compound	symmetry	system	theory	remark	result	measured
MgNi4Sb2	R-3m	-	MACE-MPA-0 (machine-learned potential)	doubtful: it relaxed to a cell whose proportions differ from the given one's by over 8%; without LO-TO splitting	ω_max(Γ) 205 cm-1	-
hexagonal Bi2Ga2Ca	P63/mmc, hexagonal	-	GGA-PBEsol	-	cell volume per atom 29 A^3/atom	-
monoclinic VHfO4	C2/m, monoclinic	-	r2SCAN meta-GGA	-	heat of formation -3.2 eV per atom	-
monoclinic AlLaSe2	Cm, monoclinic	at 6 gigapascals	MACE-MPA-0 (machine-learned potential)	-	cell volume per atom 23 A^3/atom	-
orthorhombic UNa2F6	Immm, orthorhombic	-	r2SCAN meta-GGA	-	bulk elastic modulus 52 GPa	-
cubic Ni7Rh	Fm-3m, cubic	(001)-plane biaxial strain: -1.6%	v2-sregTM	-	mean density of states in a window of roughly ±0.2 eV centred on EF 1.325 states/eV per atom; spin polarization near EF -67.52 %; maximum local spin moment 0.811 μB	-
tetragonal HgPbSe2	I-42d, tetragonal	same cell size and shape as CdHgSe2	GW (G₀W₀@HSE06)	-	computed Eg 1.5 eV	-
monoclinic FeMn3B3C	Pm, monoclinic	(001)-plane biaxial strain: +0.8%	GGA-PBEsol	-	mean density of states in a window of roughly ±0.2 eV centred on EF 0.510 states/eV per atom; spin polarization near EF -40.70 %; maximum local spin moment 1.644 μB; strain energy per atom 1.503 meV atom⁻¹; average in-plane stress (tensile positive) 3.922 GPa	-
Mn2N	P63/mmc	-	optB88-vdW	-	heat of formation -0.4 eV per atom	-
cubic SnSe	Pm-3m, cubic	-	WC	-	heat of formation -0.2 eV per atom	SnSe (Pnma): formation enthalpy -88.7 kJ/mol (298.15 K)
orthorhombic InCd2NaS4	Amm2, orthorhombic	-	HSE06 hybrid DFT	-	computed Eg 1.2 eV	-
Au2Sn3Pb	P-4m2	-	r2SCAN meta-GGA	-	relative energy E_rel (reference: Pn-3m ordering) -5.666 meV atom⁻¹	-
orthorhombic Ti3SiB	Cmcm, orthorhombic	at 2 gigapascals	HSE06 hybrid DFT	-	computed Eg 0.0 eV	-
monoclinic Cd2PtPd2O8	C2/m, monoclinic	-	HSE06 hybrid DFT	-	computed Eg 2.6 eV	-
orthorhombic AlIn5Sb6	C222, orthorhombic	-	PET-MAD-S 1.6 (machine-learned potential)	-	bulk elastic modulus 44 GPa	-
rhombohedral Tl4HgP4Te	R3m, rhombohedral	-	GGA-PBEsol	-	cell volume per atom 29 A^3/atom	-
VPdGa	P63/mmc	-	DFT-LDA	not the ground state; doubtful	mean density of states in a window of roughly ±0.2 eV centred on EF 1.011 states/eV per atom	-
tetragonal Al4Ta2Sc	I4/mmm, tetragonal	-	HSE06 hybrid DFT	without LO-TO splitting	ω_max(Γ) 422 cm-1	-
orthorhombic CuLaCa2Se4	Cmmm, orthorhombic	-	HSE12s	-	computed Eg 2.2 eV	-
SrTi2HfO6	P4/mmm	at 2 GPa	r2SCAN meta-GGA	-	unit-cell parameter a 3.866 angstrom; c lattice constant 7.627 angstrom; ρ 6.670 g cm⁻³; average nearest-neighbor distance 2.056 angstrom; d_min(Sr–first shell) 2.734 angstrom; maximum first-shell bond length around strontium 2.896 angstrom	-
α-FeBiO3	-	(11-20)-plane biaxial strain: +1%	HISS	-	me* 1.78 m₀	-
orthorhombic Zn3PbSSe3	Pmm2, orthorhombic	under uniaxial strain of +1% in the [010] direction	HSE06 hybrid DFT	-	cell volume per atom 26 A^3/atom	-
rhombohedral Zn2SbTi3O8	R-3m, rhombohedral	(10-10)-plane biaxial strain: +1%	PBEsol+DMFT	-	largest local d moment surviving at long times in the paramagnet 0.347 μB; largest instantaneous d-shell magnetic moment 1.341 μB; mass enhancement m*/m 1.588	-
tetragonal AlGa2BiN4	I-4, tetragonal	-	r2SCAN meta-GGA	-	me* 0.54 m₀	-
tetragonal InZn2As2	I4/mmm, tetragonal	-	r2SCAN meta-GGA	-	mean density of states in a window of roughly ±0.2 eV centred on EF 0.316 states/eV per atom	-
tetragonal RuSrBa2S6	I4/m, tetragonal	-	GGA-PBEsol	-	cell volume per atom 24 A^3/atom	-
cubic TiCu2O4	Fd-3m, cubic	-	optB88-vdW	doubtful: the run may have ended in a false, metastable or unconverged electronic or spin state	magnetic moment 0.0 μB per atom	-
monoclinic SnAl2ZnN4	Pm, monoclinic	-	GGA-PBEsol	-	heat of formation -0.7 eV per atom	-
tetragonal CS2	P42/mnm, tetragonal	at 6 gigapascals	HSE06+D3	-	cell volume per atom 19 A^3/atom	-
tetragonal ordered RuNiCuAl0.5Ga0.5	P4mm, tetragonal	-	GGA-PBEsol	-	ρ 9.335 g cm⁻³; average nearest-neighbor distance 2.477 angstrom; unit-cell parameter a 2.920 angstrom; c lattice constant 11.34 angstrom; ⟨dNN⟩ (Ni site, 8-fold coordination) 2.456 angstrom	-
tetragonal Sn3NiEu	I4mm, tetragonal	(001)-plane biaxial strain: +1.6%	GGA-PBEsol	-	strain perpendicular to the (001) plane -1.506 %	-
tetragonal Ru3MnTi2	P4/mmm, tetragonal	-	GGA-PBEsol	-	mean density of states in a window of roughly ±0.2 eV centred on EF 0.758 states/eV per atom; spin polarization near EF 67.14 %; maximum local spin moment 3.024 μB; MAE (positive for easy axis) -0.029 meV atom⁻¹; Ku -0.334 MJ/m³; orbital moment of the most magnetic element 0.021 μB	-